Within r²SCAN+rVV10, SnMg₂PBr₃ (space group P3̄m1, no. 164) is found to have an atomic volume of 24.9 Å³/atom.
Ag₃Co₃Sb₄ (space group Pm, no. 6) was studied in r²SCAN+rVV10, where its ρ_calc equals 9.16 g cm⁻³, its signed distance to the hull of all other phases (positive above) equals 75 meV/atom, its cohesive energy E_c equals 3.57 eV per atom and its DOS at E_F equals 0.44 per eV per atom.
HfFe₂Se₄ (space group P2/m, no. 10) was studied in r²SCAN+rVV10, where its ρ_calc equals 6.95 g cm⁻³, its signed distance to the hull of all other phases (positive above) equals 96 meV/atom and its cohesive energy E_c equals 4.69 eV per atom.
Within r²SCAN+rVV10, the (001) facet of C₃₀H₁₀O₂N₁₀S₁₂ (space group P1̄, no. 2) is found to have an E_surf of 0.15 J/m².
Within r²SCAN+U, FeInWO6 (space group P312) is found to have a highest magnetic moment on any atom of 4.00 μ_B, a magnetization of 0.00 T and an energy by which FM order is favored over the best competing order of -8 meV per magnetic atom.
Within r2SCAN, Ti3Mn2C (space group R32) is found to have a highest magnetic moment on any atom of 3.35 μ_B, a magnetization of 0.00 T, an abs(P(E_F)) of 0.00 % and an energy by which FM order is favored over the best competing order of -78 meV per magnetic atom.
Within r²SCAN+U, t-lithium iron(III) oxide (space group Pna2₁, no. 33) is found to have a net magnetization of 0.00 Bohr magnetons per atom.
Within r2SCAN, KSiNH₄F₁₄ (space group P1, no. 1) is found to have an atomic volume of 12.5 Å³/atom.
Within r²SCANh, Mo₂CrInO₆ (space group R3, no. 146) is found to have an E_f of -1.95 eV per atom.
α-niobium dioxide was studied in r2SCAN, where its bulk modulus K equals 237 GPa. When it is measured, the bulk modulus is 235.42 GPa (tetragonal, 296 K, adiabatic, Hill average from single-crystal constants, ultrasonic pulse).
Within r2SCAN, ZrBi₂CaS₆ (space group P3̄m1, no. 164) is found to have a net magnetization of 0.00 Bohr magnetons per atom.
Within G0W0 from r²SCAN, before the exciton, magnesium tetraborate (space group Iba2, no. 45) is found to have a calculated G0W0 band gap without excitonic effects of 9.01 eV.
The (311̄) facet of Ni₂Co₅ (space group C2/m, no. 12) was studied in r2SCAN, where its vacuum work function equals 5.00 eV.
SrMg2O3 (space group Immm) was studied in r2SCAN, where its calculated lowest direct bandgap equals 4.09 eV.
Co₂Ta₅C₅ (space group I4/mmm, no. 139) was studied in r2SCAN (remark: the magnetic order is undecided), where its net magnetization equals 0.28 Bohr magnetons per atom.
Within r2SCAN, the (101) facet of Ni₅Sr (space group Pnma, no. 62) is found to have an E_surf of 1.25 J/m².
AlMgSb (space group Cm, no. 8) was studied in r²SCAN+rVV10, where its atomic volume equals 25.3 Å³/atom.
Within r2SCAN, the (0001) facet of Mn₂V₃C₄ (space group P3̄m1, no. 164) is found to have an E_surf of 1.64 J/m².
Within r²SCAN+DMFT at 600 K with a fixed double counting, paramagnetic, VCrRh2 (space group I4/mmm) (double counting: fixed, bands: r2scan, kelvin: 600) is found to have a gap in the paramagnetic DMFT spectral function of 0.0 eV, a maximum single-axis long-lived local moment of the paramagnetic phase from DMFT of 1.29 μ_B and a highest DMFT-calculated instantaneous local moment along the quantization axis of 2.44 μ_B.
Within r2SCAN, Al₅CoFe₂ (space group P4/mmm, no. 123) is found to have an E_f of -0.28 eV per atom.
Within r²SCAN+U, CoZnO₂ (space group R3m, no. 160) is found to have a ρ_calc of 5.47 g cm⁻³.
Within r2SCAN, the (103) facet of AlBN₂ (space group I4̄2d, no. 122) is found to have an E_surf of 2.42 J/m².
TaZr₂Co₂N₅ (space group P3̄m1, no. 164) was studied in r2SCAN, where its highest magnetic moment on any atom equals 1.87 μ_B, its magnetization equals 0.00 T and its energy by which FM order is favored over the best competing order equals -49 meV per magnetic atom.
Within PBEsol+DMFT at 600 K with a fixed double counting, Ru₃FeMg₆ (space group R32, no. 155) (double counting: fixed, bands: pbesol, kelvin: 600) is found to have a DMFT magnetic-ion character of the band-edge states (lesser of the two edge values, 0 if there is no gap or a broad band defines it) of 0.00 %.